Simulation summary

Formula, Space group, System, Theory, Remark, Result, expt.
NbTiCN, R3m, -, PBEsol, -, density of states within about 0.2 eV of the Fermi level 0.337 states/eV per atom; mean Fermi velocity 6.420 10⁵ m/s, -
SiO2, P6222, -, PBE, -, lowest optical phonon at the zone centre (negative if imaginary) -56.72 cm⁻¹; mean electronic relative permittivity 2.354, SiO2 (amorphous): electronic permittivity 2.15 (high-frequency dielectric constant)
antifluorite Na2Se, -, -, HSE06, -, calculated smallest direct gap 3.199 eV, -
VO, Pm-3m, lattice fixed to that of NbO, MACE-MPA-0 (machine-learned potential), -, longitudinal speed of sound in a polycrystal 6.305 km/s; transverse speed of sound in a polycrystal 3.165 km/s; elastic Debye temperature 451.9 K, unstrained VO (Fm-3m): Debye temperature 614 K
CoPd, R-3m, -, EAM (force field), -, volume 13 Å³/atom, -
SrTiO3, Amm2, -, HSEsol, -, calculated band gap 3.4 eV, "SrTiO3 (cubic perovskite, Pm-3m): band gap 3.2 eV"
rhombohedral LaAlO3, R-3c, +2% biaxial strain in the (11-20) plane, PET-OMat-S (machine-learned potential), -, "energy relative to the unstrained cell 9.440 meV/atom; mean in-plane stress, positive in tension 6.891 GPa", -
IrRh2NiAl4, Pmm2, -, SevenNet-l3i5 (machine-learned potential), -, shear modulus (Hill average) 44.21 GPa; Young's modulus (Hill average) 123.8 GPa; Poisson's ratio (Hill average) 0.400; longitudinal speed of sound in a polycrystal 5.502 km/s; transverse speed of sound in a polycrystal 2.250 km/s; elastic Debye temperature 319.1 K, -
ordered InP0.5As0.5, P3m1, "biaxial ε∥ = +2%, (0001) plane", PET-OMat-S+D3(BJ) (machine-learned potential), -, volume 28 Å³/atom, -
MoSSe, P-6m2, "P-6m2 ordering, 5% unlike pairs", PBE+D3(BJ), -, volume 18 Å³/atom, -
Cu6SnSb, Pmm2, -, BLYP, doubtful: it relaxed to a cell whose proportions differ from the given one's by over 8%, lowest optical phonon at the zone centre (negative if imaginary) 48.54 cm⁻¹, -
ordered Ba0.5Sr0.5HfO3, P4/mmm, -, r2SCAN, -, calculated band gap 4.2 eV, -